DFT results

Compound & Space group & System & Theory & Formation energy [eV] \\
\hline
SiB$_3$ & No. 74 & neutral Si monovacancy, site 8h at 0 0.15 0.0, Si-rich & r2SCAN & 3.08 \\